We ran PET-OMAD-S (machine-learned potential) on a TaB(110) slab (Fm3̄m) (11.4 Å thin film) and found that its surface energy σ is 4.09 J/m^2.

We ran PBE on a sheet of Bi2Sb2Te5Se (remark: doubtful) and found that its E_vac − E_VBM is 5.17 eV.

We ran r2SCAN+D4 on In8SeS5 (P2/m) and found that its E_f is -0.63 eV atom⁻¹.

When Zr₃C₂N (Immm) is calculated with WC, the electronic density of states near the Fermi level (within about 0.4 eV) is 0.214 states/eV per atom.

When a marcasite-type RuSb₂(100) slab (12.0 Å thin film) is calculated with revTPSS, the electron work function is 4.57 eV.

When HfTiN₂ (P6̄m2) is calculated with PBE, the electronic density of states near the Fermi level (within about 0.4 eV) is 0.290 states/eV per atom.

When the (100) surface of Ru3Ga (I4/mmm) (7.4 Å film) is calculated with r2SCAN, the ⟨dNN⟩ is 2.551 Å, the extent of the slab's atomic coordinates along the surface normal is 5.816 Å and the minimum interatomic distance is 2.508 Å.

We ran PBE on a (100)-oriented slab of Na₂Au₃ (thickness ≈ 7 Å) and found that its length of lattice vector a is 5.543 Å, its lattice constant b is 8.716 Å, its ⟨dNN⟩ is 2.831 Å and its out-of-plane distance between the outermost atoms is 4.782 Å.